DFT results

With harmonic transition-state theory on RPBE//rev-vdW-DF2, we obtain for the bond scission of adsorbed SiHF₃ that gives SiF₃* and H* on rhodium (111) (remark: it probably has a faster way to split; no saddle was found on the path; the reactant is unbound in this method, so this means little) a log10 of the rate constant of the forward reaction in s⁻¹ at 200 °C of 13.0, a log10 of the rate constant of the forward reaction in s⁻¹ at 300 °C of 13.1 and a log10 of the rate constant of the forward reaction in s⁻¹ at 400 °C of 13.1.
Calculations on cyclo[C(C(C)(CH₂))CCHC(CH₂)CHCH]* + O* → cyclo[C(C(C)(CH₂))CCC(CH₂)CHCH]* + OH* on Ru(10-15) with harmonic transition-state theory on r²SCAN+rVV10//rev-vdW-DF2 (remark: the same calculation in rev-vdW-DF2 missed its lab check on barriers; a lower minimum lies just before the saddle) yield a log10 of the forward rate constant in site⁻¹ s⁻¹ at 200 °C and unit coverages of -1.7, a log10 of the forward rate constant in site⁻¹ s⁻¹ at 300 °C and unit coverages of 1.0 and a log10 of the forward rate constant in site⁻¹ s⁻¹ at 400 °C and unit coverages of 2.8.
Calculations on the dissociation step *SiHN(CH₃)₂ → *N(CH₃)₂ + *SiH on the (110) facet of W with harmonic transition-state theory on RPBE//rev-vdW-DF2 yield a log10 of the rate constant of the forward reaction in s⁻¹ at 200 °C of 12.0, a log10 of the rate constant of the forward reaction in s⁻¹ at 300 °C of 12.3, a log10 of the rate constant of the forward reaction in s⁻¹ at 400 °C of 12.5 and a base-10 logarithm of the per-site reverse rate constant in s⁻¹ at 300 °C and unit coverages of 7.3.
Calculations on the reaction Mo(PhEt)* + O* → Mo(cyclo[C(CHCH3)CHCHCHCHCH])* + OH* on Mo(110) (PhEt: ethylbenzene) with harmonic transition-state theory on RPBE//rev-vdW-DF2 yield a log10 of the forward rate constant in site⁻¹ s⁻¹ at 200 °C and unit coverages of -1.8, a log10 of the forward rate constant in site⁻¹ s⁻¹ at 300 °C and unit coverages of 0.8, a log10 of the forward rate constant in site⁻¹ s⁻¹ at 400 °C and unit coverages of 2.6 and a base-10 logarithm of the per-site reverse rate constant in s⁻¹ at 300 °C and unit coverages of 9.7.
Calculations on the reaction Ir(EtCp)(CO)* → Ir(EtCp)* + CO* on Ir(111) with harmonic transition-state theory on rev-vdW-DF2 (remark: this method missed its lab check on barriers) yield a log10 of the rate constant of the forward reaction in s⁻¹ at 200 °C of 12.0, a log10 of the rate constant of the forward reaction in s⁻¹ at 300 °C of 12.1, a log10 of the rate constant of the forward reaction in s⁻¹ at 400 °C of 12.2 and a base-10 logarithm of the per-site reverse rate constant in s⁻¹ at 300 °C and unit coverages of 8.9.
Calculations on the reaction Co(iPr-amd)2* → Co(CH3CH(CH3)NC(CH3)NC(CH3)CH3)(iPr-amd)* + H* on Co/Si-terminated CoSi(100) (iPr-amd: N,N'-diisopropylacetamidinate) with harmonic transition-state theory on rev-vdW-DF2 (remark: this method missed its lab check on barriers; close to its periodic image, so may depend on the cell's size) yield a log10 of the rate constant of the forward reaction in s⁻¹ at 200 °C of 6.0, a log10 of the rate constant of the forward reaction in s⁻¹ at 300 °C of 7.2 and a log10 of the rate constant of the forward reaction in s⁻¹ at 400 °C of 8.1.
Calculations on dissociation of adsorbed CH₃NCH into CH₃NC* and H* on Al-terminated RuAl(100) with harmonic transition-state theory on rev-vdW-DF2 (remark: this method missed its lab check on barriers) yield a log10 of the rate constant of the forward reaction in s⁻¹ at 200 °C of 3.6, a log10 of the rate constant of the forward reaction in s⁻¹ at 300 °C of 5.2, a log10 of the rate constant of the forward reaction in s⁻¹ at 400 °C of 6.3 and a base-10 logarithm of the per-site reverse rate constant in s⁻¹ at 300 °C and unit coverages of 10.6.
Calculations on the reaction Ta((CH3)3CNH)N* → TaN* + (CH3)3CNH* on N-terminated ε-TaN(10-11) with harmonic transition-state theory on optB88-vdW//rev-vdW-DF2 (remark: the same calculation in rev-vdW-DF2 missed its lab check on barriers; an earlier saddle may be higher) yield a log10 of the rate constant of the forward reaction in s⁻¹ at 200 °C of 4.9, a log10 of the rate constant of the forward reaction in s⁻¹ at 300 °C of 6.4, a log10 of the rate constant of the forward reaction in s⁻¹ at 400 °C of 7.5 and a base-10 logarithm of the per-site reverse rate constant in s⁻¹ at 300 °C and unit coverages of 5.0.
Calculations on the hexagonal MoSi₂(10-11) surface reaction NH₂(ad) + O(ad) → NH(ad) + OH(ad) (Si termination) with harmonic transition-state theory on RPBE//rev-vdW-DF2 yield a log10 of the forward rate constant in site⁻¹ s⁻¹ at 200 °C and unit coverages of 2.5, a log10 of the forward rate constant in site⁻¹ s⁻¹ at 300 °C and unit coverages of 4.5, a log10 of the forward rate constant in site⁻¹ s⁻¹ at 400 °C and unit coverages of 5.9 and a base-10 logarithm of the per-site reverse rate constant in s⁻¹ at 300 °C and unit coverages of 9.0.
Calculations on the surface step CoCl* + H* → Co* + HCl* on CoAl(110) terminated by both Al and Co with harmonic transition-state theory on RPBE//rev-vdW-DF2 (remark: the program warned about an electronic state; no saddle was found on the path) yield a log10 of the forward rate constant in site⁻¹ s⁻¹ at 200 °C and unit coverages of -6.3, a log10 of the forward rate constant in site⁻¹ s⁻¹ at 300 °C and unit coverages of -2.6 and a log10 of the forward rate constant in site⁻¹ s⁻¹ at 400 °C and unit coverages of 0.0.
Calculations on loss of one N atom from adsorbed CCN to the surface, forming C2* and N*, on Al-terminated CuAl₂(001) (θ phase) with harmonic transition-state theory on RPBE//rev-vdW-DF2 yield a log10 of the rate constant of the forward reaction in s⁻¹ at 200 °C of -8.4, a log10 of the rate constant of the forward reaction in s⁻¹ at 300 °C of -4.7, a log10 of the rate constant of the forward reaction in s⁻¹ at 400 °C of -2.0 and a base-10 logarithm of the per-site reverse rate constant in s⁻¹ at 300 °C and unit coverages of -3.8.
With harmonic transition-state theory on rev-vdW-DF2, we obtain for the elementary step MoF₅* + SiI₃* → MoF₄* + SiFI₃* on Si-terminated Mo₃Si(110) (remark: this method missed its lab check on barriers) a log10 of the forward rate constant in site⁻¹ s⁻¹ at 200 °C and unit coverages of -0.6, a log10 of the forward rate constant in site⁻¹ s⁻¹ at 300 °C and unit coverages of 1.8 and a log10 of the forward rate constant in site⁻¹ s⁻¹ at 400 °C and unit coverages of 3.4.
Calculations on the reaction MoH2Cp2* → MoH2(cyclo[CCHCHCHCH])(Cp)* + H* on Mo/N-terminated β-Mo2N(001) with harmonic transition-state theory on rev-vdW-DF2 (remark: this method missed its lab check on barriers; it probably has a faster way to split) yield a log10 of the rate constant of the forward reaction in s⁻¹ at 200 °C of 8.7, a log10 of the rate constant of the forward reaction in s⁻¹ at 300 °C of 9.4, a log10 of the rate constant of the forward reaction in s⁻¹ at 400 °C of 9.9, a base-10 logarithm of the per-site reverse rate constant in s⁻¹ at 300 °C and unit coverages of 5.6 and a log10 of the reactive sticking coefficient at 300 °C of 0.0.
Calculations on dissociation of adsorbed SiH₃I into SiH₃* and I* on Si-terminated NbSi₂(10-12) with harmonic transition-state theory on optB88-vdW//rev-vdW-DF2 (remark: the same calculation in rev-vdW-DF2 missed its lab check on barriers; it probably has a faster way to split) yield a log10 of the rate constant of the forward reaction in s⁻¹ at 200 °C of 10.2, a log10 of the rate constant of the forward reaction in s⁻¹ at 300 °C of 10.6, a log10 of the rate constant of the forward reaction in s⁻¹ at 400 °C of 10.8, a base-10 logarithm of the per-site reverse rate constant in s⁻¹ at 300 °C and unit coverages of -0.1 and a log10 of the reactive sticking coefficient at 300 °C of -0.8.
Calculations on the surface reaction SiH₂CH₃(ads) → SiHCH₃(ads) + H(ads) on C49-TiSi₂(021) with Si termination (lattice parameters a < c < b) with harmonic transition-state theory on RPBE//rev-vdW-DF2 yield a log10 of the rate constant of the forward reaction in s⁻¹ at 200 °C of 8.7, a log10 of the rate constant of the forward reaction in s⁻¹ at 300 °C of 9.4, a log10 of the rate constant of the forward reaction in s⁻¹ at 400 °C of 9.9 and a base-10 logarithm of the per-site reverse rate constant in s⁻¹ at 300 °C and unit coverages of 8.9.